Simulation summary

1. AlBN2 (R3m, No. 160): DFT (PBEsol) lowest ω_opt(Γ) (< 0 if imaginary) 300.8 1/cm, mean electronic dielectric constant ε∞ 4.884, directionally averaged long-wavelength refractive index 2.210, birefringence n∥ − n⊥ relative to the optic axis -0.014
2. Al2O3 (Pbca, No. 61): DFT (r2SCAN) lowest ω_opt(Γ) (< 0 if imaginary) 140.8 1/cm, mean electronic dielectric constant ε∞ 3.123, directionally averaged long-wavelength refractive index 1.767; vs lab value: Al2O3 (phase not stated): electronic permittivity 3.1, refractive index 1.8 (rounded)
3. BaCu2BiSb (Pmmn, No. 59): PET-OMat-S (machine-learned potential) lowest ω_opt(Γ) (< 0 if imaginary) 19.40 1/cm
4. Al2ZnN (Cmcm, No. 63): PET-OMat-S (machine-learned potential) lowest ω_opt(Γ) (< 0 if imaginary) -35.09 1/cm